DFT results

Calculations on Si substituting for Al at the Σ11 (113)[1-10] symmetric tilt grain boundary in L12 Al3Sc (one solute atom per 1.11 nm²) with RPBE (remark: not checked against measurements) yield a segregation energy at the most stable site, relative to a substitutional site in bulk Al$_3$Sc (negative = favorable segregation) of -0.29 eV.